{"compound": "C on O's site with added H near the interface of amorphous Al2O3 on β-Ga2O3(-201)", "system": "depth 0.8 Å in β-Ga2O3 (from interface 1)", "method": "DFT (r2SCAN)", "remark": "one site in one model; includes a wider rearrangement of the stack; the passivant doesn't stay bonded at the defect; an unsure charge correction; not checked against measurements", "binding energy (positive if bound) relative to interstitial H 4.3 Å into the β-Ga2O3 (Fermi level at mid-gap of β-Ga2O3) [eV]": -0.16}